1. Si0.87Al0.13O1.94 glass: r2SCAN+rVV10 (remark: a learned potential made the glass) density 2.290 g/cm3, elastic modulus (E) 73.5 GPa, mean cation coordination number 4.02, average bond length 1.635 Å, formation energy -2.98 eV/atom
2. amorphous Hf31Zr29La21Ti19 oxide: r2SCAN+rVV10 (remark: a learned potential made the glass) density 6.643 g/cm3, elastic modulus (E) 126 GPa, mean cation coordination number 6.50, average bond length 2.184 Å, formation energy -3.67 eV/atom